amorphous InGaZnO_x (In/Ga/Zn molar ratio 5/1/6), Zn atom (neighbours O at 1.92, 1.93 and 2.04 Å; nearest metal In at 2.88 Å; 1.83 Å from the defect) at an O vacancy (charge +1; the missing O was bonded to 3 In and 1 Zn; nearest metals Zn at 1.8 Å, In at 2.3 Å, In at 2.5 Å, In at 2.8 Å and In at 2.9 Å) | LAK on r²SCAN geometries (remark: a learned potential made the glass; it may ionize in a larger cell; this form is never the stable one in HSE06) | net s spin on the atom (in its PAW sphere): 0.050 electrons | net p spin on the atom (in its PAW sphere): 0.045 electrons | net d spin on the atom (in its PAW sphere): 0.002 electrons
hexagonal La2O3, Re on the La site (Re_La) | HSE (remark: a further charge may be stable) | highest stable charge: 4 e | lowest stable charge: -4 e
amorphous InGaZnO_x (In/Ga/Zn molar ratio 2/3/1), O atom (neighbours Ga at 1.82 Å (which has 4 O), In at 2.10 Å (6 O), In at 2.17 Å (3 O); 2.78 Å from the defect) at an O vacancy holding one H (charge 0; as H on metal; the missing O was bonded to 2 Ga and 1 Zn; nearest metals Zn at 2.1 Å, In at 2.1 Å, In at 2.5 Å, Ga at 3.2 Å and Ga at 3.6 Å) | r²SCAN (remark: not checked against measurements; a learned potential made the glass; this form is never the stable one in HSE06) | isotropic ¹⁷O hyperfine coupling: -65.8 MHz | principal ¹⁷O hyperfine value (smallest in size): -55.8 MHz | principal ¹⁷O hyperfine value (middle in size): -55.9 MHz | principal ¹⁷O hyperfine value (largest in size): -85.5 MHz
W (110), bare, H2 adsorbed on a full inhibitor layer of bis(dimethylamino)dimethylsilane (bound by SiMe2(NMe2)2 → SiC4H12N* + C2H6N*; 1.3 per nm²), simulation cell cross-section 1.48 nm² | rev-vdW-DF2//r²SCAN+rVV10 (remark: r2SCAN+rVV10 missed its lab check on layers' densities and losses) | molecular adsorption energy (negative if bound): -0.05 eV
gas-phase dissociation CrO2HEt⁺ (rearranged) → CrO2H + C2H5⁺ | ωB97M-V//ωB97X-D3(BJ) (remark: not checked against measurements; unsure, as CCSD(T) disagrees; the double hybrid and the other functionals disagree) | dissociation energy at 0 K: 3.48 eV
SiO2 on (001)-oriented Si0.75Ge0.25 strained to match the silicon lattice, interstitial H (charge -1; 4.3 Å into the amorphous SiO2 from the interface; nearest its centre are H at 0.0 Å, Si at 1.5 Å and O at 2.2 Å) in a stack | PBEsol on HSE06 geometries (remark: atoms' shifts narrowly missed their lab check; one small model of the interface; the alloy is an ordered stand-in) | initial-state O 1s binding-energy shift caused by the defect (one atom 3.5 Å from the defect's centre): -0.51 eV | initial-state O 1s binding-energy shift caused by the defect (one atom 3.6 Å from the defect's centre, the lower in value of 2 sorts there): -0.71 eV | initial-state O 1s binding-energy shift caused by the defect (one atom 3.6 Å from the defect's centre, the higher in value of 2 sorts there): -0.54 eV
hydroxylated m-HfO2(-111) slab with 2.3 singly coordinated and 2.3 bridge-bonded OH groups per nm² of surface, O atom (bonded to C) of intact adsorbed CO, θ = 0.76 nm⁻² | r²SCAN+rVV10 | bond length O-C: 1.12 Å | height above the adsorbate-free surface's top heavy atom: 1.6 Å
gas-phase reaction Mo(CO)5 + Si(OH)(NH2)3 → MoH(OSi(NH2)3)(CO)5, second reactant: a molecular model of a silanol on nitride; surface modeled: silicon nitride | ωB97M-V//ωB97X-D3(BJ) | Eckart tunneling factor at the highest transition state (100 °C): 2.6 | Eckart tunneling factor at the highest transition state (200 °C): 1.8 | Eckart tunneling factor at the highest transition state (300 °C): 1.5 | Eckart tunneling factor at the highest transition state (400 °C): 1.3
O-precovered Ru(0001) (0.25 ML, hcp sites, 2×2), intact adsorbed HCOOH, θ = 0.99 nm⁻² | r²SCAN on r²SCAN+rVV10 geometries | work function with the adsorbate: 4.65 eV
Si(110) covered by a monolayer of hydrogen (one atom bound to each uppermost Si), aniline adsorbed, at a gas pressure of 10 Pa, in a 1.25 nm² simulation cell | transition-state theory on rev-vdW-DF2//r²SCAN+rVV10 (remark: not checked against measurements) | log10 of the equilibrium fractional coverage by the intact molecule, ignoring reactions (250 °C): -8.6
isolated neutral Ne–Rh atom pair, lowest-energy spin-unrestricted solution found | scalar-relativistic r²SCAN | expectation value of S² (1.8 Å apart): 1.09 | expectation value of S² (2 Å apart): 3.75 | expectation value of S² (2.2 Å apart): 3.75 | expectation value of S² (2.4 Å apart): 3.75 | expectation value of S² (2.6 Å apart): 3.75 | expectation value of S² (2.8 Å apart): 3.75
Σ25 (430)[001] symmetric tilt grain boundary in diamond-cubic C | GGA-PBEsol (remark: from thin grains and few k-points, so it can be tenths of an eV off) | highest occupied level relative to the bulk valence band maximum: 0.05 eV | lowest empty level relative to the bulk conduction band minimum: -0.94 eV
the gas-phase reaction SiCl3(NH2) → SiCl2(NH2) + Cl | PBE0-D3(BJ) | bond dissociation enthalpy at 298 K: 451.9 kJ/mol | reaction entropy at 298 K and 1 bar: 140 J/(mol K)
Al2Y [Fd-3m], Al self-interstitial (Al_i), most favourable hollow-site position identified, excluding dumbbell configurations | PBEsol + dilute-defect thermodynamics with r²SCAN vibrations (remark: not checked against measurements) | log10 of the equilibrium concentration per lattice site at 400 °C (stoichiometric crystal): -25.0 | log10 of the equilibrium concentration per lattice site at 400 °C (0.2 at.% excess Al): -22.2 | log10 of the equilibrium concentration per lattice site at 400 °C (0.2 at.% excess Y): -27.9
amorphous Ga-Zn-O with Ga:Zn = 1:2, Ga atom (bonded to 4 O at 1.80 to 1.90 Å) (the higher in coupling of 2 such), defect-free, melt-quenched sample 1 | LAK on r²SCAN geometries (remark: such values missed their lab check; a learned potential made the glass; the sign means little, as η is near 1) | quadrupole coupling C_Q of ⁷¹Ga: 15.9 MHz
InGaZnO4 (amorphous), O atom (bonded to 1 Ga and 2 Zn at 1.79 to 2.05 Å), defect-free, melt-quenched sample 3 | r²SCAN (remark: such values missed their lab check; a learned potential made the glass; the sign means little, as η is near 1) | quadrupole coupling C_Q of ¹⁷O: 4.44 MHz | field-gradient asymmetry η: 0.93
tetragonal P42/nmc HfO2 with Mg substituting 3.12% of the cation sites and charge-compensating vacancies on 1.56% of the O sites, no applied stress, one SQS realization with cell contents Hf31MgO63 | GGA-PBEsol (remark: not checked against measurements) | shortest edge of the pseudocubic cell: 5.051 Å | middle edge of the pseudocubic cell: 5.054 Å | longest edge of the pseudocubic cell: 5.157 Å
Σ5 (430)/(100)[001] asymmetric tilt grain boundary in CsCl-type NiAl | GGA-PBEsol (remark: not checked against measurements) | work of separation: 3.36 J/m²
SiO2/Si(001) (model 3), Si dangling bond (backed by three Si, a model of the Pb1 centre) near the interface, 1.0 Å into the Si from interface 1, total charge +1, reaction: Si-H → bare Si + H in a nearby bond | HISS (remark: one path at one site in one model; the same calculation in HSE06 missed its lab check) | energy of the transition state relative to the neutral passivated site alone and a hole at the valence edge of Si: 2.20 eV | energy of the final state relative to the neutral passivated site alone and a hole at the valence edge of Si: 1.57 eV
atomic P adsorbed on Ni/Si-terminated NiSi(010) (axes b < a < c) | r²SCAN+rVV10//rev-vdW-DF2 (remark: the same calculation in rev-vdW-DF2 missed its lab check) | formation energy (against PH3(g) and H2(g)): -1.58 eV
Ir5/Cu(111), non-reacted adsorption configuration | r²SCAN+rVV10 (remark: this method missed its lab check; a larger cell may hold a lower, longer shape; the program warned about an electronic state) | energy of the heaped or upright form less the flat-lying form: 0.87 eV
aqueous [CeF(H2O)7]²⁺, distorted dodecahedral, doublet | B3LYP-D4/C-PCM with no outer waters | highest harmonic wavenumber: 3841 cm-1
densified glassy SiO2, one He atom, most favorable site in one cell, center to nearest glass atom 2.76 Å before insertion, shortest contact after insertion 2.78 Å for He–O | r²SCAN+rVV10 (remark: not checked against measurements; the glass is a bond-switching model) | solution energy (from the free gas, negative if bound): -0.03 eV | zero-point correction to the solution energy: 0.02 eV
wurtzite GaN with Zn on 8.33% of the cation sites and Ti on 8.33% of the cation sites, (0001) film at +2% biaxial strain, one quasi-random Ga40Zn4Ti4N48 cell | r²SCAN+rVV10 (remark: the same calculation in HSE06 missed its lab check) | theoretical band gap (counting any defect levels): 1.94 eV
fluorine-passivated wurtzite ZnO(10-10) with 11.9 fluorine atoms per nm², ligand transfer F* + SiCl4 → Cl* + SiFCl3, which hands Cl to a top Zn atom (originally bonded to 4 F and 1 O), 1.34 nm^2 surface supercell | transition-state theory on ωB97M-V//r²SCAN+rVV10 (remark: r2SCAN+rVV10 missed its lab check on barriers; the surface is metastable, as it has a lower form) | log10 of the rate of crossing the barrier in s⁻¹ (from the gas at 1 Torr, per free site, 150 °C): -0.6 | log10 of the rate of crossing the barrier in s⁻¹ (from the gas at 1 Torr, per free site, 250 °C): -0.3 | log10 of the rate of crossing the barrier in s⁻¹ (from the gas at 1 Torr, per free site, 350 °C): 0.0 | log10 of the rate constant of crossing the barrier in s⁻¹ (from the adsorbed state, 150 °C): 4.6 | log10 of the rate constant of crossing the barrier in s⁻¹ (from the adsorbed state, 250 °C): 6.0 | log10 of the rate constant of crossing the barrier in s⁻¹ (from the adsorbed state, 350 °C): 6.9
interstitial F in a stack of amorphous HfO2 and amorphous SiO2 between TiN(001) electrodes with 1.7 more O per nm², 1.8 Å from the electrode's outer plane at interface 1 (with the amorphous HfO2), 8.6×10¹³ per cm² | LAK (remark: one site in one model) | number of Bader electrons that the electrode gains from the defect: -0.58 | Bader charge of the F atom: -0.79 e
gaseous Al(Me-amd)(C2H5)2, 10 Pa in 100 Pa of N2, Me-amd: N,N'-dimethylacetamidinate | unimolecular rate theory on ωB97M-V//PBE0-D3(BJ) (remark: this method missed its lab check on main-group rates) | log10 of the total one-step unimolecular decomposition rate in s⁻¹ (100 °C): -16.1 | log10 of the total one-step unimolecular decomposition rate in s⁻¹ (200 °C): -10.0 | log10 of the total one-step unimolecular decomposition rate in s⁻¹ (300 °C): -5.9 | log10 of the total one-step unimolecular decomposition rate in s⁻¹ (400 °C): -3.0 | temperature at which the total one-step unimolecular decomposition rate reaches 0.01 s⁻¹: 445 °C
the reaction CH2CHCH2* + O* → CH2CHCH* + OH* on Mo(110) | optB88-vdW//rev-vdW-DF2 (remark: the same calculation in rev-vdW-DF2 missed its lab check) | activation barrier from the separately adsorbed reactants: 1.43 eV
SiO2/4H-SiC(11-20) interface, Si atom (bonded to 2 O at 1.61 to 1.63 Å and 2 C at 1.89 to 1.92 Å; bonded to the added C; 0.8 Å into the amorphous SiO2 from the interface) at interstitial C (charge 0; 0.8 Å into the amorphous SiO2 from the interface) in a stack | r²SCAN ΔSCF on HSE06 geometries (remark: atoms' shifts narrowly missed their lab check; one small model of the interface; atoms move off their sites; the frozen core made Si's shifts 12% too large in test molecules) | core-level Si 2p binding-energy shift (relative to the same atom without the defect): -0.52 eV
the gas-phase dissociative ionization e⁻ + Nb(O)H → NbO + H⁺ + 2 e⁻ | CCSD(T)//ωB97X-D3(BJ) (remark: not checked against measurements; some of this molecule's thresholds have a large triples correction) | thermochemical threshold energy at 0 K: 16.30 eV
antipolar orthorhombic Pbca HfO2 with cation fractions of 6.25% lutetium and 6.25% niobium, no applied stress, one SQS realization with cell contents Hf28Lu2Nb2O64 | LDA (remark: not checked against measurements) | theoretical band gap (counting any defect levels): 3.18 eV
amorphous In-Ga-O with In:Ga = 1:2, O atom (bonded to 1 In and 2 Ga; 3.32 Å from the defect) at an O vacancy (charge +2; the missing O was bonded to 4 In; nearest metals In at 2.0 Å, In at 2.2 Å, In at 2.5 Å, Ga at 3.2 Å and In at 3.5 Å) | r²SCAN (remark: not checked against measurements; a learned potential made the glass; includes a lasting rearrangement of the glass; without the cell's charged background, about 0.2 eV higher per unit of positive charge; with the core hole its sign may differ) | initial-state O 1s binding-energy shift (relative to its element's mean in the defect-free film): 0.23 eV | initial-state O 1s binding-energy shift (relative to the same atom without the defect): 0.07 eV